According to r²SCAN+rVV10, boron on the carbon site (BC) (next to 3 Mn and 3 Ti) in trigonal As2 C2 Mn1 Ti3 (space group P3m1, No. 156) (1 out of 8) (remark: doubtful: it includes the strain energy of another functional's geometry) has a substitution energy of 0.27 eV.
At the r²SCANh level, rhombohedral Cs3 H3 K1 Na2 P3 (space group R3, No. 146) shows a calculated band gap of 1.82 eV.
According to PBEsol+D3(BJ), a neutral gallium-on-indium antisite defect (GaIn) in trigonal B1 Ga4 In1 P6 (space group P3m1, No. 156) (supercell size: 48 atoms, reference: pure elements) (remark: doubtful: it includes the strain energy of another functional's geometry) has a formation energy of -0.65 eV.
According to HSE03, the orthorhombic Ge1 Pt1 Te1 (1 0 0) surface (space group Pca2_1, No. 29) (thickness t = 12.5 Å) has a calculated band gap of 0.00 eV.
At the r²SCAN+SOC level, Zr substituting for Hf (6-fold site) in Hf2Rh (space group Fd-3m) (1 in 16) (remark: doubtful: it includes the strain energy of another functional's geometry) shows a substitution energy of 0.09 eV.
According to r²SCAN, Al5GaP4As2 (space group Cm) has a volume of 21.2 Å³ per atom.
According to HSE, monoclinic O4 Ti1 W1 (space group P2_1, No. 4) has a calculated widest gap near the Fermi level of 2.621 eV and a calculated gap between filled and empty levels of 0.515 eV.
At the PBEsol+D4 level, a (010) film of Ga (about 12 Å thick, with Al for the outermost Ga) shows a work function of 4.38 eV.
At the HSE level, antimony on the germanium site (SbGe) (site 1 of 11) in monoclinic Ge11 Sn1 (space group Pm, No. 6) (1 out of 44) (remark: doubtful) shows a density of states within about 0.4 eV of the Fermi level of 0.102 states/eV per atom.
According to r²SCAN+rVV10, the neutral platinum vacancy (VPt) in orthorhombic Cr1 Pt2 (space group Fmmm, No. 69) (supercell of 36 atoms, under chromium-rich conditions) (remark: doubtful: it includes the strain energy of another functional's geometry) has a formation energy of 1.82 eV.
At the rMS-RPBEl level, the hexagonal B6 Cr1 V2 (10-10) surface (space group P6/mmm, No. 191) (thickness t = 17.8 Å) (remark: doubtful) shows a calculated band gap of 0.00 eV.
According to r²SCAN, magnesium on the antimony site (MgSb) (site 2 of 3) in a sheet of Bi1 Sb3 Se1 Te5 (1 out of 6) (remark: doubtful) has a work function of 5.36 eV.
According to GGA-PBEsol, the (100) surface of Sr2In3Bi2 (space group C2/m) (11.2 Å film) has a density of states within about 0.2 eV of the Fermi level of 0.523 states/eV per atom.
At the GGA-PBEsol level, the (11-20) surface of HfTiNbN3 (space group P3m1) (7.7 Å film) shows a density of states within about 0.2 eV of the Fermi level of 0.501 states/eV per atom.
According to r²SCAN, a neutral titanium-on-tin antisite defect (TiSn) in tetragonal Cu1 Sn1 Ti2 (space group P4/mmm, No. 123) (supercell size: 32 atoms, reference: pure elements) has a formation energy of 1.61 eV.
At the r²SCAN level, the orthorhombic Cd2 S2 Te1 Zn1 (0 1 0) surface (space group Imm2, No. 44) (thickness t = 8.4 Å) shows an ionization potential of 5.32 eV.